Computed values

## CdSb2O6 [P-31m], Sn-on-Sb substitution (Sn_Sb), on 1 of 6 sublattice sites
DFT (r2SCAN) results
net μ_spin per cell: 1 μB
maximum site-projected spin moment: 0.094 μB

## MnNi14As [P4/mmm], neutral Ni vacancy (V_Ni) (site 3 of 5), 32-atom cell, μi = μi(pure element)
DFT (PBEsol) results
defect formation energy: 1.84 eV

## GeS2 [I-42d], Fe-on-Ge substitution (Fe_Ge), on 1 of 16 sublattice sites
r²SCAN+rVV10 results
substitutional energy: 1.13 eV

## BaPt4In6 [P-6m2], neutral In vacancy (V_In) (12-fold site), 33-atom host supercell
SOGGA results
N(E) within ~0.4 eV of EF: 0.405 states/eV per atom

## NbCo2Ni2Ag [Imm2]
DFT (LDA) results
remark: doubtful
Hill shear modulus: 112.5 GPa
VRH-averaged elastic modulus E: 293.1 GPa
highest Γ-point phonon frequency of the simulation cell: 412.5 cm⁻¹
mixing energy relative to NbCo4Ag and NbNi4Ag in the F-43m structure: 9.575 meV atom⁻¹
Poisson's ratio (Voigt–Reuss–Hill average): 0.303
polycrystalline longitudinal elastic wave velocity vl: 6.241 km s⁻¹

## La4YSe5 [I4/mmm], P-on-Se substitution (P_Se) (next to 6 La), on 1 of 25 sublattice sites
mBEEF results
N(E) within ~0.4 eV of EF: 0.598 states/eV per atom

## Au2Al [Fm-3m], (110) surface, 12.7 Å film
hybrid DFT (HSE06) results
remark: doubtful: it includes the strain energy of another functional's geometry
surface formation energy: 0.88 J/m²

## Fe2PtNi [I4/mmm], neutral Fe vacancy (V_Fe), 32-atom host supercell
DFT (PBEsol) results
remark: doubtful
net μ_spin per cell: 48.57 μB

## In3Ga3P2As4 [P3m1], Cd substituting for In (next to 4 P), 1 in 9
r²SCAN+D3(BJ) results
remark: doubtful: it includes the strain energy of another functional's geometry
substitutional energy: 1.02 eV

## Ca2MgPt4Al3 [P-4m2], Cd-on-Mg substitution (Cd_Mg), on 1 of 4 sublattice sites
DFT (r2SCAN) results
lattice parameter along the a axis: 4.174 Å
unit-cell edge length c: 10.87 Å
average distance from the dopant site to its 8 nearest neighbors: 2.818 Å
relative change in mean atomic volume: 0.373 %

## Ti3NiAg2Al15 [Cm]
EAM (force field) results
remark: doubtful: it relaxed to a cell whose proportions differ from the given one's by over 8%
mean atomic volume: 16.7 A^3/atom

## D019 MoCo3 [P63/mmc], In-on-Mo substitution (In_Mo), on 1 of 6 sublattice sites
DFT (r2SCAN) results
lattice parameter along the a axis: 5.087 Å
unit-cell edge length c: 4.096 Å
average distance from the dopant site to its 12 nearest neighbors: 2.596 Å
relative change in mean atomic volume: 1.134 %

## CrPS4 [C2/m]
r²SCAN+rVV10 results
E_f: -0.70 eV per atom

## Hf3GeCN [P-3m1], Al-on-Ge substitution (Al_Ge), on 1 of 6 sublattice sites
r²SCAN+D3(BJ) results
substitutional energy: 0.27 eV

## NiNbO4 [C2/m], (001) slab, thickness t = 12.2 Å
DFT (PBEsol) results
remark: doubtful
E_vac − EF: 6.14 eV

## AgLi2AsTe4 [I-42m]
DFT (r2SCAN) results
E_f: -0.39 eV per atom